First-principles data

RhCoHgAl (space group F-43m, cubic) by GGA-PBEsol -> volume 14.3 Å³/atom